When Cu3AuAg2In4Sn2 in Fmm2 is calculated with r²SCAN, the average distance between Cu and its 8 nearest neighbours is 2.699 Å.